r²SCAN+rVV10 gives cubic cesium potassium antimonide a calculated density of 3.54 g/cm3, a formation energy with respect to competing phases of -33 meV/atom and an E_coh of 1.95 eV/atom.
DFT-r2SCAN gives KO12P4Pr (space group #4) a calculated density of 3.28 g/cm3 and a formation energy with respect to competing phases of -16 meV/atom.